DFT results

formula  space group  method  result
Ba3Cd2Sb4  C2/m  r2SCAN+rVV10  Ba-5d N(E_F) per eV per Ba atom 0.097; Cd-4d N(E_F) per eV per Cd atom 0.003; Sb-5s N(E_F) per eV per Sb atom 0.009; Sb-5p N(E_F) per eV per Sb atom 0.15
Sc2V4Zn3C3  C2/c  r²SCAN  Sc-3d N(E_F) per eV per Sc atom 0.59; V-3d N(E_F) per eV per V atom 0.99; Zn-3d N(E_F) per eV per Zn atom 0.017; C-2p N(E_F) per eV per C atom 0.092
Ca2MgCu3  P63/mmc  r²SCAN  Ca-3d N(E_F) per eV per Ca atom 0.71; Cu-3d N(E_F) per eV per Cu atom 0.085
Mo12CoSi3  Pmmm  r²SCAN  Mo-4d N(E_F) per eV per Mo atom 0.48; Co-3d N(E_F) per eV per Co atom 1.53; Si-3p N(E_F) per eV per Si atom 0.13
Ag15Al4Sn  P4/mmm  r²SCAN  Ag-4d N(E_F) per eV per Ag atom 0.051; Al-3p N(E_F) per eV per Al atom 0.56; Sn-5s N(E_F) per eV per Sn atom 0.10; Sn-5p N(E_F) per eV per Sn atom 0.61
Cr2IrB2  Pnnm  r²SCAN  Cr-3d N(E_F) per eV per Cr atom 0.66; Ir-5d N(E_F) per eV per Ir atom 0.41; B-2p N(E_F) per eV per B atom 0.11
La2ScMg3  P4/mmm  r²SCAN  La-5d N(E_F) per eV per La atom 1.40; La-4f N(E_F) per eV per La atom 0.13; Sc-3d N(E_F) per eV per Sc atom 0.91
NbAg2Au8  C2/m  r²SCAN  Nb-4d N(E_F) per eV per Nb atom 1.74; Ag-4d N(E_F) per eV per Ag atom 0.032; Au-5d N(E_F) per eV per Au atom 0.084